amorphous HfO2 surface with an OH density of 6.7 nm⁻², reaction MoCl5 → MoCl4* + Cl* at a full inhibitor layer of trimethoxy(propyl)silane (bound by Si(nPr)(OMe)3 + H* → SiC5H13O2* + CH4O; 2.5 per nm²), surface cell area 1.19 nm², p = 10 Pa | transition-state theory on HSE06-D3(BJ)//r²SCAN+rVV10 (remark: not checked against measurements; a product has no bond to the surface, and might desorb; a surface atom is drawn up, over an unknown barrier; from a constrained structure, not a true saddle; one patch of a glass that a learned potential made; with estimated vibrations) | log10 of the reverse rate constant in s⁻¹ at 400 °C -11.3
clean TiN(100) surface, reaction [C11H19O2]* + Ru(EtCp)2 → EtCp* + [C11H19O2]Ru(EtCp)* (Ru(EtCp)2 = bis(ethylcyclopentadienyl)ruthenium) at a full inhibitor layer of 2,2,6,6-tetramethyl-3,5-heptanedione (enol) (bound by Hthd → C11H19O2* + ½ H2; 1.7 per nm²), surface cell area 1.78 nm², p = 10 Pa | transition-state theory on optB88-vdW//r²SCAN+rVV10 (remark: not checked against measurements; from a constrained structure, not a true saddle; its electronic state is in doubt; with estimated vibrations) | Arrhenius activation energy for reaction from the adsorbed state (250 °C) 6.16 eV | log10 of the first-order rate constant for reaction of the adsorbed species, in s⁻¹, at 250 °C -45.8 | base-10 logarithm of the reactive sticking coefficient, 250 °C -56.5